DFT results

Crystal, Space group, Method, Reflectance at 450 nm [%], Reflectance at 550 nm [%], Reflectance at 633 nm [%], Reflectance at 650 nm [%]
calcium nickel germanide (CaNi4Ge6), "I-42m, No. 121", r²SCAN, 57, 56, 54, 54
tantalum iridium boride (TaIrB), "Pmma, No. 51", r²SCAN, 49, 51, 52, 52
Hf-Cu-Au compound Hf2CuAu, "P4mm, No. 99", r²SCAN, 53, 51, 50, 50
scandium copper gallium oxide (Sc4CuGaO), "Cmcm, No. 63", r²SCAN, 49, 52, 55, 55
Zr2ZnGe, P21/m, r²SCAN, 42, 43, 45, 45
Fe-Ni-Rh compound FeNiRh, "Imm2, No. 44", r²SCAN, 61, 61, 63, 64
NbTaSi2As2, "P4mm, No. 99", r²SCAN, 53, 48, 48, 47
Au-Sn compound Au3Sn2, "P-3m1, No. 164", r²SCAN, 76, 76, 76, 76